Computed values

According to PBE, CoCu2 (space group I4/mmm) has an atomic volume of 11.6 Å3/atom. According to PBEsol, Sn2Ge3Se2Te2S (space group Cm, no. 8) has an atomic volume of 25.3 Å3/atom.